DFT results

Calculations on YInGa2N4 (space group I-4) (biaxially strained by -2.4% in the (001) plane) with DFT-r2SCAN yield an atomic volume of 13.7 Å3/atom.

With DFT-PBEsol, we obtain for Ti3TaAl4 (space group C2/m) an atomic volume of 15.9 Å3/atom.